DFT results

1. gas-phase DEA reaction AlOF2 + e⁻ → AlOF + F⁻: r2SCAN-D4//ωB97X-D3(BJ) (remark: not checked against measurements) minimum energy thermochemically required for the reaction at 0 K 1.73 eV
2. the reactant complex of the gas-phase reaction HfCl4 + C6H5OH → Hf(OC6H5)Cl3 + HCl, singlet; second reactant: a molecular model of a phenolic hydroxyl; surface modeled: an oxidised carbon mask, or a resist: r2SCAN-D4//ωB97X-D3(BJ) (remark: not checked against measurements) H_rel (298 K, separated reactants as zero) -56.4 kJ/mol
3. monoclinic hafnium(IV) oxide, Fe_{Hf}, charge -1, spin 5/2, about C1 symmetry: HSE06 total spin-up minus spin-down population of the Fe atoms 4.31 electrons, total spin-up minus spin-down population of the Hf atoms 0.03 electrons, total spin-up minus spin-down population of the O atoms 0.66 electrons
4. Zn at the Σ11 (113)[1-10] STGB of Cu (fcc), substituting for Cu, 4.72 solute atoms per nm²: r2SCAN + Landauer transport (remark: this method missed its lab check on pure metals' clean boundaries; may not be converged) increase in resistance-area product over the clean boundary 0.0313 fΩ m², specific resistance 0.0963 fΩ m², mean electron reflection probability 9.85 %, Landauer G/A 1.023 ×10¹⁵ S/m²
5. gas-phase reaction SnMe3(NHEt) → SnMe3 + NHEt: a collision-limit estimate on ωB97M-V//PBE0-D3(BJ) (remark: not checked against measurements) common logarithm of an upper bound on the high-pressure-limit rate constant in s⁻¹ at 200 °C -13.2, common logarithm of an upper bound on the high-pressure-limit rate constant in s⁻¹ at 300 °C -7.6, common logarithm of an upper bound on the high-pressure-limit rate constant in s⁻¹ at 400 °C -3.7
6. single gas-phase pair of neutral Be and I atoms, lowest electronic state found, head-on collision, by centre-of-mass energy: scalar-relativistic ωB97M-V (remark: not checked against measurements) classical turning point at 1000 eV 0.3783 Å, classical turning point at 3000 eV 0.2352 Å
7. bare Ir(111) surface, F atom (bonded to N; one of 3 alike) of intact adsorbed NF3, coverage 0.98 per nm²: RPBE ΔSCF on r2SCAN+rVV10 geometries (remark: not checked against measurements; at best metastable, as a reacted form is lower) F 1s binding energy shift relative to F bonded to N in gas-phase NF3 (work function of the adsorbate-free surface added) -3.64 eV
8. tetragonal Pt3Sb in I4/mmm, r2SCAN structure: HSE06 Sharvin conductance per unit area through the (001) plane 0.0603 ×10¹⁵ S/m², Sharvin conductance per unit area through the (100) plane 0.166 ×10¹⁵ S/m², Sharvin conductance per unit area through the (110) plane 0.170 ×10¹⁵ S/m², Sharvin conductance per unit area through the (101) plane 0.163 ×10¹⁵ S/m², Sharvin conductance per unit area through the (111) plane 0.168 ×10¹⁵ S/m²
9. amorphous InGaZnO4 of low density (5.24 g/cm³), Zn atom (bonded to 3 O at 1.86 to 1.91 Å), defect-free, quenched sample 8: r²SCAN (remark: such values missed their lab check; a learned potential made the glass) zinc-67 quadrupolar coupling C_Q 54.2 MHz, η_Q 0.18
10. perovskite-type SrTiO3 in which hafnium replaces 4 of the titanium atoms in 8 formula units, one quasi-random cell, stress-free, space group Cc, pseudocubic axes a ≤ b ≤ c, single domain at 0 K and fixed strain: r2SCAN+rVV10 with PBEsol's Born charges and ε∞ (remark: this method missed its lab check; seems to include a switch that may be irreversible; the cell is polar, so this may be a frozen ferroelectric's response; omits the quantum motion that keeps real SrTiO3 non-polar) effective dielectric constant along the a axis over a ±1 MV/cm field range 113, polarization change ΔP along a under 1 MV/cm applied in the dielectrically stiffer sense 5.18 μC cm⁻², energy storage density at 1 MV/cm along the a axis, in the stiffer sense 2.41 J/cm³, polarization change ΔP along a under 1 MV/cm applied in the dielectrically softer sense 14.71 μC cm⁻², energy stored per unit volume at 1 MV/cm along a, in the more easily polarised sense 2.60 J/cm³
11. β-Si3N4(0001) with NH2 and NH coverages of 6.0 and 6.0 nm⁻², band of the rock of CH3 bonded to Si (the 3rd highest in wavenumber of 4 such; one mode per cell) at the reacting site after the step N-H* + SiMe3(NMe2) → N-SiMe2(NMe2)* + CH4, 1.5 nm² cell: PBEsol (remark: not checked against measurements; the product may have lower forms; rough, from few k-points) infrared intensity per cell, sum of the two in-plane polarizations 0.8 km/mol
12. amorphous SiO2 with 4.1 OH groups/nm², C atom (in C4H10OSi; bonded to 3 H and O) of the adsorbed product of the step O-H* + O-Si(nPr)(OMe)2* → (O)2Si(nPr)(OMe)* + MeOH (earlier: Si(nPr)(OMe)3 binds at O-H and loses OMe as MeOH), coverage 0.69 per nm²: r2SCAN ΔSCF on r2SCAN+rVV10 geometries (remark: not checked against measurements; one small patch, and a learned potential made the glass; the surface is metastable, as it has a lower form; the product may have lower forms) core-level C 1s binding-energy shift (relative to C bonded to 3 H and O in gaseous Si(nPr)(OMe)3) 0.19 eV, initial-state part of the C 1s shift (relative to C bonded to 3 H and O in gaseous Si(nPr)(OMe)3) 0.80 eV, final-state (screening) part of the C 1s shift (relative to C bonded to 3 H and O in gaseous Si(nPr)(OMe)3) -0.61 eV
13. clean (110) surface of RuAl, surface Ru atom (bonded to 6 Al and 4 Ru, and to Cl of the adsorbate; 0.1 Å above the adsorbate-free surface's top heavy atom; one of 2 alike) beside reacted SiH3Cl (split into SiH (on Ru), 2 × H (on Ru) and Cl (on Al and Ru)), coverage 1.00 per nm²: PBEsol ΔSCF on r2SCAN+rVV10 geometries (remark: its lab check passed, but had no case like this; its calibration, in a metal, may not carry over; other products may be lower) Fermi-referenced Ru 3d5/2 XPS binding energy calibrated to a single measured peak 278.69 eV
14. substitutional Mo at the Si site 3.8 Å below the Co/Si-terminated CoSi2(110) surface: r2SCAN+rVV10 on rescaled rev-vdW-DF2 geometries (remark: the same calculation in rev-vdW-DF2 missed its lab check on pure metals) energy to replace one silicon atom with molybdenum using the elemental solids as reservoirs 0.87 eV
15. dissociation of RuO(Me-amd)* into Ru(Me-amd)* and O* on the Ru(10-15) surface, Me-amd: N,N'-dimethylacetamidinate: r2SCAN+rVV10//rev-vdW-DF2 (remark: the same calculation in rev-vdW-DF2 missed its lab check) activation energy (E_a) relative to the adsorbed reactant state 0.56 eV
16. gas-phase dissociative electron attachment e⁻ + Cu(NH2)(acac) → Cu(acac) + NH2⁻, acac: acetylacetonato: B2GP-PLYP-D3(BJ)//ωB97X-D3(BJ) (remark: not checked against measurements; the double hybrid and the other functionals disagree) minimum energy thermochemically required for the reaction at 0 K 1.02 eV
17. H-passivated Si(100)-(2×1), each dimer atom bonded to one H, reaction Si-H* + InMe3 → Si-InMe2* + CH4 (ligand exchange on a hydrogen-ended surface), 1.18 nm² cell: transition-state theory on HSE06-D3(BJ)//r2SCAN+rVV10 (remark: not checked against measurements) log10 r (r in s⁻¹ per free site), from the gas phase at 1 Torr and 100 °C -7.0, log10 r (r in s⁻¹ per free site), from the gas phase at 1 Torr and 200 °C -5.5, log10 r (r in s⁻¹ per free site), from the gas phase at 1 Torr and 300 °C -4.5, log10 r (r in s⁻¹ per free site), from the gas phase at 1 Torr and 400 °C -3.8, log₁₀ of the first-order rate constant for reaction from the adsorbed state, in s⁻¹, at 100 °C -1.9, log₁₀ of the first-order rate constant for reaction from the adsorbed state, in s⁻¹, at 200 °C 1.1
18. cubic metallic silver (Ag) in Fm-3m, one oxygen atom captured by a single vacancy, vacancies in equilibrium, under 1 bar each of H2O and H2, if no compound forms: r2SCAN+rVV10 on rescaled r2SCAN geometries (remark: not checked against measurements) base-10 logarithm of the solid solubility of oxygen at 100 °C in atoms per matrix atom -37.2, base-10 logarithm of the solid solubility of oxygen at 400 °C in atoms per matrix atom -20.8, base-10 logarithm of the solid solubility of oxygen at 800 °C in atoms per matrix atom -13.0
19. pristine wurtzite ZnO(10-10), reaction ZnCl2(N2H4)* + 2 H* (on O) → Zn vacancy holding 2 H + ZnCl2(N2H4)(g) at a top Zn atom (originally bonded to 3 O), 1.34 nm² cell: r2SCAN+rVV10 (remark: not checked against measurements; a state may be metastable) energy cost of releasing the etch product from the surface into the gas phase 3.87 eV
20. bare Mo(110) versus amorphous SiO2 with 4.1 OH per nm², initial uptake of tetrakis(dimethylamido)molybdenum after the inhibitor acetylacetone (enol) (100 Pa; a layer with a one-molecule gap in each cell wherever it stays), precursor at 10 Pa: transition-state theory on rev-vdW-DF2//r2SCAN+rVV10 (no better than guessing on published processes) (remark: this method missed its lab check on sticking probabilities; first steps on ideal surfaces, not a film's selectivity; one patch of a glass that a learned potential made; the slab has a lower form; this approach missed its lab check on selectivity; uptake on Mo(110) may be too high; uptake on SiO2 may be too high) log10 of the uptake rate ratio of Mo(110) to SiO2 at 150 °C -10.8, log10 of the uptake rate ratio of Mo(110) to SiO2 at 250 °C -10.5, log10 of the uptake rate ratio of Mo(110) to SiO2 at 350 °C -10.3
21. the reaction NH3* + O* → NH2* + OH* on Mo(321): harmonic transition-state theory on r2SCAN+rVV10//rev-vdW-DF2 (remark: the same calculation in rev-vdW-DF2 missed its lab check on barriers; a lower minimum lies just before the saddle) log10(k_f/s⁻¹) at 200 °C, per site at unit coverages 6.8, log10(k_f/s⁻¹) at 300 °C, per site at unit coverages 7.7, log10(k_f/s⁻¹) at 400 °C, per site at unit coverages 8.4
22. SiO2 film on the Si(001) substrate in model 3, Si atom (bonded to 1 O at 1.64 Å and 2 Si at 2.32 to 2.33 Å; 0.0 Å from the defect's centre; 0.8 Å into the Si from the interface) at a Si dangling bond (backed by two Si and one O) (charge 0; spin moment 1 μB; 0.8 Å into the Si from the interface) in a stack: HSE06 (remark: one small model of the interface) q_IAO(Si) in the ground state 0.55 e
23. amorphous Al2O3 with 7.2 OH/nm², MoOF4 adsorbed on a full inhibitor layer of (dimethylamino)trimethylsilane (bound by SiMe3(NMe2) + H* → SiC3H9* + C2H7N; 2.7 per nm²), less one molecule per cell,, 1.11 nm² cell: transition-state theory on rev-vdW-DF2//r2SCAN+rVV10 (remark: not checked against measurements; one patch of a glass that a learned potential made; the slab has a lower form; with estimated vibrations) Arrhenius parameter E_a of molecular desorption at 400 °C 1.18 eV, common logarithm of k_des in s⁻¹ for the molecularly adsorbed species leaving intact at 250 °C 6.1, common logarithm of k_des in s⁻¹ for the molecularly adsorbed species leaving intact at 400 °C 8.7, common logarithm of k_des in s⁻¹ for the molecularly adsorbed species leaving intact at 550 °C 10.3
24. aqueous-phase ligand exchange equilibrium [In(NH3)(H2O)5]³⁺ + NH3 ⇄ [In(NH3)2(H2O)4]³⁺ + H2O: ωB97M-V/SMD//B3LYP-D4 with 12 explicit outer waters plus a DLPNO-CCSD(T) correction found without them (remark: the same calculation in ωB97M-V/SMD missed its lab check; the method's mean absolute error on like measurements is 2.3 log units) log K for binding at 25 °C 2.5
25. bare TiN(100) slab, reaction [C6H5N]H* + Ru(EtCp)(dmpd) → [C6H5N]Ru(EtCp)* + Hdmpd (Ru(EtCp)(dmpd) = (2,4-dimethylpentadienyl)(ethylcyclopentadienyl)ruthenium) at a full inhibitor layer of aniline (bound by aniline → C6H6N* + ½ H2; 4.5 per nm²), less one molecule per cell,, 1.78 nm² cell: optB88-vdW//r2SCAN+rVV10 (remark: not checked against measurements; from a constrained structure, not a true saddle) E_TS relative to the separated reactants 3.86 eV
26. zinc-blende gallium monophosphide in F-43m, substitutional vanadium on the gallium site, neutral, 2 unpaired electrons: HSE06 (remark: from a small supercell, whose images affect the defect strongly) V–P interatomic distance (4 closest P neighbours) 2.38 Å, stretching force constant between vanadium and each of its 4 nearest phosphorus atoms 7.8 eV/Å²
27. hexagonal cobalt metal (Co) in P63/mmc, open ledge with line direction [1-100] on the (0001)-oriented surface, unreconstructed, one layer high, from the vicinal (1 1 -2 10) surface with terraces 6.1 Å wide, mean of two alternating steps, mean over the Co atoms with 8 neighbours within 2.92 Å: PBEsol displacement u_⊥ from the bulk lattice site (normal to the vicinal plane, positive outwards) -0.09 Å, average bond length change relative to bulk -1.5 %, mean energy of the filled d states (E_F set to zero) -2.01 eV, magnetic moment on the atom 1.73 Bohr magnetons
28. an isolated pair of neutral He and Cu atoms, lowest electronic state found: scalar-relativistic r2SCAN HOMO energy at 0.25 Å -3.34 eV, HOMO energy at 0.3 Å -3.36 eV, HOMO energy at 0.35 Å -3.39 eV, HOMO energy at 0.4 Å -3.43 eV, HOMO energy at 0.45 Å -3.47 eV, HOMO energy at 0.5 Å -3.52 eV
29. C in Fd-3m, Y on C's site, with the pure elements as reservoirs: rev-vdW-DF2 with HSE06 band edges (remark: not converged with the cell's size; not checked against measurements) formation energy with the Fermi level at midgap 15.91 eV, most stable charge state with the Fermi level at midgap -1 e
30. gas-phase dissociative ionization e⁻ + Si(iPr)F3 → Si(iPr)F2 + F⁺ + 2 e⁻: B2GP-PLYP-D3(BJ)//ωB97X-D3(BJ) (remark: not checked against measurements) minimum energy thermochemically required for the reaction at 0 K 24.32 eV
31. amorphous In-Ga-Zn oxide (In:Ga:Zn = 1:1:2), Zn atom (bonded to 4 O; 3.67 Å from the defect) at an O vacancy (charge +2; the missing O was bonded to 1 In and 3 Zn; nearest metals In at 2.1 Å, Zn at 2.3 Å, Zn at 2.5 Å, Zn at 2.8 Å and Ga at 3.4 Å): r²SCAN (remark: not checked against measurements; a learned potential made the glass; without the cell's charged background, about 0.2 eV higher per unit of positive charge; with the core hole its sign may differ) initial-state ΔBE(Zn 1s) vs. the Zn mean in the defect-free film -0.16 eV, Zn 1s binding energy shift in the initial-state approximation, relative to the same atom without the defect 0.04 eV
32. amorphous In-Ga-Zn oxide (In:Ga:Zn = 1:3:6), Zn atom (bonded to 4 O at 1.90 to 2.08 Å), defect-free, quenched sample 2: LAK on r2SCAN geometries (remark: such values missed their lab check; a learned potential made the glass) zinc-67 quadrupolar coupling C_Q 20.8 MHz